Computed values

r2SCAN gives ordered Ag2InBSe0.125S3.875 in P1, No. 1 a formation energy from the elements of -0.45 eV atom⁻¹.
r²SCAN+rVV10 predicts that CdBe4Te5 in I-4m2, No. 119 has a formation energy from the elements of -0.44 eV atom⁻¹.
r2SCAN gives VXe15N16H16O48F32 in Cm, No. 8 a formation energy from the elements of -0.59 eV atom⁻¹.
r²SCAN+U gives Pb2MnWO6 in Fm-3m, No. 225 a formation energy from the elements of -1.84 eV atom⁻¹.
r2SCAN gives Ti7Sn4 in Pm a formation energy from the elements of -0.34 eV atom⁻¹.
HSE06 predicts that TlScS2 in R-3m, No. 166 has a formation energy from the elements of -1.53 eV atom⁻¹.
When Th2S3 (Pnma) is measured, the formation enthalpy is -259 kcal/mol (298 K). r²SCAN+rVV10 predicts that Th2S3 in Pnma, No. 62 has a formation energy from the elements of -2.25 eV atom⁻¹.
r2SCAN predicts that PtCdAl2 in Cmcm, No. 63 has a formation energy from the elements of -0.56 eV atom⁻¹.
r2SCAN predicts that VP4 in C2/c has a formation energy from the elements of -0.45 eV atom⁻¹.
r2SCAN gives Sc5NbN6 in C2/m, No. 12 a formation energy from the elements of -2.05 eV atom⁻¹.
r²SCAN+rVV10 gives beta-HfNBr in R-3m, No. 166 a formation energy from the elements of -1.95 eV atom⁻¹.
OFR2 gives Fe5Co6Ga in Immm, No. 71 a formation energy from the elements of -0.15 eV atom⁻¹.